Calculated properties

CoPtCu (space group P4/nmm) by r2SCAN-L -> magnetic moment per atom 0.68 Bohr magnetons per atom